Computed values

Task: estimate the LAK on r2SCAN geometries result for a Zn atom (bonded to 5 O; 3.46 Å from the defect) at an O vacancy (charge 0; the missing O was bonded to 2 In and 1 Zn; nearest metals Zn at 1.3 Å, In at 2.1 Å, In at 2.2 Å, Ga at 2.9 Å and Ga at 3.0 Å) in amorphous In-Ga-Zn-O (In:Ga:Zn = 2:1:3) (remark: such values missed their lab check; a learned potential made the glass).
Answer: ⁶⁷Zn quadrupolar coupling constant C_Q 17.3 MHz

Q: What does r2SCAN give for SiC (silicon carbide) (space group F-43m) (in biaxial tension in (110), equal strains in the plane, free along its normal)?
A: The length of the most stretched Si–C bond at 0% biaxial strain is 1.886 angstrom, the length of the most stretched Si–C bond at 0.8% biaxial strain is 1.899 angstrom, the length of the most stretched Si–C bond at 2% biaxial strain is 1.919 angstrom, the length of the most stretched Si–C bond at 4% biaxial strain is 1.955 angstrom, the length of the most stretched Si–C bond at 6% biaxial strain is 1.992 angstrom and the length of the most stretched Si–C bond at 8% biaxial strain is 2.033 angstrom.

Task: estimate the RPBE//rev-vdW-DF2 result for HCOOH(a) → CHOH(a) + O(a) on Ru(0001) precovered with 1.3 2,3-dimethylbutadiene/nm² (1.59 nm² cell, dmbd: 2,3-dimethylbutadiene) (remark: any barrier to entering the layer is left out).
Answer: TS energy vs. gas-phase reactant 0.80 eV

Task: estimate the r2SCAN result for a Pd-on-Zn substitution (Pd_Zn) in B4 zinc oxide (in its lowest form at each charge) (remark: not checked against measurements).
Answer: Ω_rel at q = 0 5.0 Å3, biaxial strain coefficient of the formation energy, (001) plane, tensile strain positive, charge state q = 0 -85 meV/%, strain derivative of the defect formation energy for uniaxial stress along [100] (tensile strain positive), charge state 0, minimum over defect orientations -56 meV/% and rate of change of the formation energy with uniaxial-stress tensile strain along [100], q = 0, highest value over orientations -5 meV/%

Q: What does LAK ΔSCF on r2SCAN geometries give for a Ru atom (bonded to 9 Ru at 2.54 to 2.78 Å and 2 Al at 2.61 to 3.08 Å; in the electrode's outer plane) in a stack of metal-insulator-metal structure with Ru(0001) electrodes and an amorphous Al2O3 dielectric (remark: atoms' shifts narrowly missed their lab check; one small model of the interface; the stack has a lower, rebuilt form)?
A: The ΔE_B(Ru 3d) relative to RuO4 vapor (solid referred to the Fermi level, vapor to the vacuum level) is -15.67 eV and the Ru 3d CLS vs. mean BE inside the electrode is -0.44 eV.

Task: estimate the rev-vdW-DF2 result for CH2CHCHCH2 on Ir(100).
Answer: nearest surface Ir distance from adsorbate C 2.13 angstrom and longest C–C bond in the adsorbed species 1.47 angstrom

Task: estimate the collision theory for hard spheres 5 Å across result for the gas-phase ligand exchange Ti(N(CH3)2)2Cl2 + BH3 → TiH(N(CH3)2)Cl2 + BH2N(CH3)2 (remark: not checked against measurements; no saddle was found, and the real rate may be far lower).
Answer: common logarithm of an upper bound on the second-order rate coefficient in cm³ molecule⁻¹ s⁻¹ at 100 °C in the infinite-pressure limit -9.2, common logarithm of an upper bound on the second-order rate coefficient in cm³ molecule⁻¹ s⁻¹ at 200 °C in the infinite-pressure limit -9.2, common logarithm of an upper bound on the second-order rate coefficient in cm³ molecule⁻¹ s⁻¹ at 300 °C in the infinite-pressure limit -9.1 and common logarithm of an upper bound on the second-order rate coefficient in cm³ molecule⁻¹ s⁻¹ at 400 °C in the infinite-pressure limit -9.1

Q: What does HSE06 on r2SCAN+rVV10 geometries give for an antiparallel bilayer of CdI2-type ZnCl2 in AbC AcB stacking (sites lettered from the bottom, anions in capitals) (remark: not checked against measurements)?
A: The theoretical band gap is 6.03 eV.

Task: estimate the r2SCAN on HSE06 geometries result for a Nb-on-Hf substitution complexed with a N-on-O substitution (Nb_Hf–N_O) in monoclinic hafnium oxide (space group P21/c) (charge +1, spin 1/2, on the O site with 3 Hf at a mean 2.08 Å, about C1 symmetry, nucleus: Nb with 6 O at 1.92 to 2.20 Å and 1 N at 2.01 Å, part of the defect, 2.01 Å from the atom with the most spin) (remark: this charge is never the stable one).
Answer: spin density integrated over the atom's Voronoi cell -0.023 electrons

Task: estimate the HSE06 on r2SCAN geometries result for GaSb (gallium antimonide) (space group F-43m) (in tension along [111], other stresses relaxed) (remark: the same calculation in r2SCAN missed its lab check; in r2SCAN an instability sets in before the peak).
Answer: ideal tensile strength (ITS) estimate at the critical strain from r2SCAN 9.99 GPa

Task: estimate the PBEsol on HSE06 geometries result for a La-on-Al substitution complexed with a Hf-on-Al substitution (La_Al–Hf_Al) in sapphire (alumina) (charge +2, spin 1/2, about C1 symmetry, nucleus: Hf with 6 O at 1.99 to 2.08 Å, part of the defect, 5.39 Å from the atom with the most spin) (remark: the isotropic part lacks core polarization).
Answer: isotropic component of the ¹⁷⁷Hf hyperfine tensor -0.73 MHz and axial part (A∥ − A_iso)/2 of the ¹⁷⁷Hf hyperfine tensor 0.04 MHz

Q: What does transition-state theory on RPBE//r2SCAN+rVV10 give for the reaction OH* + AcOH → OAc* + H2O (surface group's replacement) on hydroxylated rutile SnO2(110) with 4.7 terminal OH and 4.7 bridging OH per nm² (1.29 nm² cell) (remark: not checked against measurements; sensitive to the slab's thickness)?
A: The decadic logarithm of the rate per available site in 1/s, from the gas phase over the barrier, at 1 Torr and 100 °C is -17.7, the decadic logarithm of the rate per available site in 1/s, from the gas phase over the barrier, at 1 Torr and 200 °C is -14.0, the decadic logarithm of the rate per available site in 1/s, from the gas phase over the barrier, at 1 Torr and 300 °C is -11.6 and the decadic logarithm of the rate per available site in 1/s, from the gas phase over the barrier, at 1 Torr and 400 °C is -9.9.

Q: What does TASK on r2SCAN geometries give for Al-doped Zn2SnO4 (P4122), 6.25% Al_Zn, 1.5×10²¹ cm⁻³ (periodic array of neutral dopants, site beside 6 O, at the undoped r2SCAN lattice, site symmetry 2, no spin-orbit coupling) (remark: not checked against measurements)?
A: The root-mean-square matrix element for electron scattering by dopants, multiplied by the cell volume, at wavevector transfer 0.81 Å⁻¹ and 1.69 eV from the band edge is 13 eV Å³.

Task: estimate the LAK on r2SCAN geometries result for a Zn atom (bonded to 4 O; 2.88 Å from the defect) at interstitial H (charge +1; as a hydroxyl; nearest metals Zn at 2.4 Å, Zn at 2.5 Å, Zn at 2.5 Å, Zn at 2.6 Å and Zn at 2.6 Å) in amorphous oxide of Ga and Zn in the atomic ratio 1:5 (remark: such values missed their lab check; a learned potential made the glass).
Answer: ⁶⁷Zn quadrupolar coupling constant C_Q 15.1 MHz

Task: estimate the r2SCAN result for a Nb-on-In substitution (Nb_In) in zinc-blende indium phosphide (space group F-43m) (in its lowest form at each charge).
Answer: lowest principal value of the elastic dipole tensor for q = +1, E_F = E_VBM (positive = expansive) -1.3 eV, intermediate principal value of the force dipole tensor (elastic dipole, positive for dilation of the crystal) in the +1 charge state, E_F at the valence band top -1.3 eV and P_max(q = +1, E_F = E_VBM), largest eigenvalue of the elastic dipole tensor (positive = expansion) -0.5 eV

Q: What does r2SCAN+rVV10 give for isolated Cu(ads) at step B (triangular microfacet) of Os(0001) (remark: this method missed its lab check on metal adatoms)?
A: The ΔE_ads at the bottom of the step, from the free atom (negative for exothermic adsorption) is -4.283 eV.

Task: estimate the rev-vdW-DF2 result for the reaction Al(CH3)I2* → Al(CH3)I* + I* on Al/Cu-terminated θ-CuAl2(101) (remark: this method missed its lab check; the saddle has no imaginary mode on a rigid slab; the saddle is mainly another motion than the bond's breaking).
Answer: forward activation barrier from the adsorbed reactant 0.00 eV and TS energy vs. gas-phase reactant -1.68 eV

Q: What does optB88-vdW on rev-vdW-DF2 geometries give for an ordered monolayer of the phosphonic acid C8H19O3P (R-PO(OH)2 → RPO3H* + ½ H2, R = octyl) on bare WC(0001), ending in W (4.55 molecules per nm², 1 per cell) (remark: not checked against measurements)?
A: The reaction energy per molecule relative to the uncoated surface and gas-phase molecules (negative = favorable) is -3.89 eV.

Q: What does HSE06 give for the Si-site vacancy in the interface region of SiO2 on a 4H-SiC(1-100) substrate (1.9 Å into the 4H-SiC from interface 1, at a site bonded to 4 C) (remark: one site in one model; this method missed its lab check)?
A: The trap energy E_T − E_V for the -2/-3 transition, with E_V of 4H-SiC is 3.03 eV, the E_CBM − ε(-2/-3) in 4H-SiC is 0.11 eV, the E(-2/-3) − E_V, with E_V of amorphous SiO2 is 5.18 eV and the E_CBM(a-SiO2) − ε(-2/-3) is 2.29 eV.

Q: What does r2SCAN give for an O atom (bonded to 2 In and 1 Ga; 3.40 Å from the defect) at an O vacancy holding one H (charge +1; as H on metal; the missing O was bonded to 2 In, 1 Ga and 1 Zn; nearest metals Ga at 1.6 Å, Zn at 2.1 Å, In at 2.4 Å, In at 2.5 Å and Ga at 3.2 Å) in amorphous In-Ga-Zn-O (In:Ga:Zn = 4:1:1) (remark: such values missed their lab check; a learned potential made the glass)?
A: The ¹⁷O C_Q is 5.67 MHz and the EFG tensor asymmetry is 0.15.

Q: What does HSE06 give for Cr on La's site in hexagonal La2O3 (space group P-3m1) (net spin 5 μB at charge -2 and 4 μB at charge -3) (remark: one charge is never the lowest (negative U); the spin is unsure; it has rearranged away from the named sites; such values missed their lab check)?
A: The relaxation energy in charge state -2, from the equilibrium geometry of charge state -3 is 0.90 eV, the dimensionless Huang–Rhys coupling constant S for the defect relaxing in charge state -2 from its charge -3 geometry is 54, the 1D effective phonon energy ħΩ, charge -2, -2/-3 CCD is 12 meV and the 1D effective phonon energy ħΩ, charge -3, -2/-3 CCD is 13 meV.

Task: estimate the r2SCAN-D4/SMD//B3LYP-D4 result for the aqueous reaction Si(NH2)2F-NHSiH3 + OH⁻ (Si–N scission, SiN_x cluster model) (6 further explicit waters, etchant at 1 mol/L, associative path) (remark: this method missed its lab check; the change with temperature is unreliable; ωB97M-V's Si-N barriers are far below those from measured etch rates).
Answer: decadic logarithm of the Eyring–Polanyi rate per bond in s⁻¹ at 80 °C with etchant at 1 mol dm⁻³ 5.3

Q: What does PBEsol on r2SCAN geometries give for a Zr-on-Ni substitution (Zr_Ni) in Ni2Si (dinickel silicide) (space group Pnma) (the lowest of the inequivalent sites) (remark: not checked against measurements)?
A: The dissolution energy of Zr with elemental bulk Zr and Ni as reference states is 1.09 eV.

Task: estimate the r2SCAN with HSE06 band edges result for interstitial Ag in ferroelectric LiTaO3 (space group R3c) (in the growth that favours it most, with chemical potentials relative to the elements of 0 eV for Ag) (remark: a lower state may be missing; the guest may have taken a host atom's site; not checked against measurements).
Answer: E_f(q = +3, E_F = E_VBM) -4.08 eV, E_f(q = +2, E_F = E_VBM) -2.44 eV, E_f(q = +1, E_F = E_VBM) -0.62 eV and formation energy with the Fermi level at midgap 2.10 eV

Q: What does rev-vdW-DF2 give for the reaction Cu(hfac)2(g) + [AlCl3]2(g) + 21/2 H2(g) → CuAl(s) + Al(hfac)Cl2(g) + CH3CCH(g) + C2H4(g) + 4 HCl(g) + 2 H2O(g) + 6 HF(g) (hfac: hexafluoroacetylacetonate) (remark: this method missed its lab check, putting depositions too far uphill)?
A: The electronic energy of reaction is -0.74 eV, the Gibbs free energy change at 200 °C for gaseous reactants and products each at 1 bar is -2.59 eV, the Gibbs free energy change at 300 °C for gaseous reactants and products each at 1 bar is -3.20 eV and the Gibbs free energy change at 400 °C for gaseous reactants and products each at 1 bar is -3.78 eV.

Task: estimate the HSE06-D3(BJ)//r2SCAN+rVV10 result for the reaction O-H* + AlMe3 → O-AlMe2* + CH4 (first ligand exchange) on α-quartz SiO2(10-10) with 7.6 vicinal silanol groups per nm² (1.31 nm² cell) (remark: not checked against measurements).
Answer: E_ads before reaction (negative = bound) -1.15 eV, reaction energy ΔE, separated reactants → separated products -2.73 eV, E(adsorbed products) − E(separated reactants), before desorption -2.89 eV and E_des of the gaseous product 0.16 eV

Task: estimate the LDA result for ZrO2:Nd (Pca2₁, 6.25% cation-site substitution, 1.56% of O sites vacant for charge balance) ((111) film at -2% biaxial strain, one quasi-random Zr30Nd2O63 cell) (remark: not checked against measurements; functionals disagree widely).
Answer: mean strain-clamped static permittivity, electronic plus ionic 42.3, out-of-plane static relative permittivity of the film, strain-clamped 42.2, ε_a at fixed strain (static, long axis) 21.9, constant-strain static dielectric constant, b-axis component 29.4 and static relative permittivity ε_r along the polar c-axis at constant strain 75.5

Q: What does LAK on r2SCAN geometries give for an O atom (bonded to 1 In, 1 Ga and 1 Zn; 3.04 Å from the defect) at interstitial H (charge -1; as H on metal; nearest metals Ga at 1.7 Å, Zn at 1.7 Å, Zn at 2.7 Å, Ga at 3.3 Å and Ga at 3.3 Å) in amorphous InGaZnO4 (remark: such values missed their lab check; a learned potential made the glass; usually not the lowest form at this charge; includes a lasting rearrangement of the glass)?
A: The ¹⁷O C_Q is 4.69 MHz.

Task: estimate the r2SCAN result for a W-on-Hf substitution complexed with a C-on-O substitution (W_Hf–C_O) in HfZrO4 (HZO) (space group Pc) (an ordered alloy, in its lowest form at each charge) (remark: not checked against measurements).
Answer: Ω_rel at q = 0 0.0 Å3, biaxial strain coefficient of the formation energy, (001) plane, tensile strain positive, charge state q = 0 -9 meV/% and dE_f/dε (uniaxial stress ∥ [100], tensile ε > 0, q = 0) -10 meV/%

Task: estimate the RPBE//rev-vdW-DF2 result for the reaction Al(CH3CH(CH2)CH3)(Me-amd)* → Al(CH3CH(CH2)CH3)* + Me-amd* on Al-terminated Ni2Al3(10-11) (Me-amd: N,N'-dimethylacetamidinate) (remark: DFT didn't follow the whole path).
Answer: forward activation barrier from the adsorbed reactant 0.48 eV

Task: estimate the B3LYP-D4/C-PCM with no outer waters result for the monocation [Pt(C3H3O4)(H2O)3]⁺ in water solution (square planar, singlet, ligand bound by 1 carboxyl O, protonated at carboxyl O; ligand, in any protonation state: malonate).
Answer: largest harmonic wavenumber 3765 cm-1

Task: estimate the PBEsol result for cubic zinc-blende GaN with 4.17% of the cations substituted by Dy (stress-free, one quasi-random Ga46Dy2N48 cell) (remark: not checked against measurements).
Answer: unit-cell edge length a 4.529 angstrom